DFT results

beta-carborundum; PET-OMat-S (machine-learned potential); energy relative to the P63mc (form 1) phase -5.62 meV/atom
cubic zinc monosulfide; DFT-PBEsol; energy relative to the P63mc (form 1) phase -1.49 meV/atom
mercury(II) sulfide in P6<sub>3</sub>mc, initial structure: P63mc, variant 2; Stillinger-Weber (force field); energy relative to the P63mc (form 1) phase 0.00 meV/atom
hafnium(IV) carbide in P6<sub>3</sub>/mmc; DFT-PBEsol (remark: doubtful: it includes the strain energy of another functional's geometry); energy relative to the P63mc (form 1) phase -322.6 meV/atom
wurtzite zinc telluride in P6<sub>3</sub>mc, initial structure: wurtzite; AM05; energy relative to the P63mc (form 1) phase 1.69 meV/atom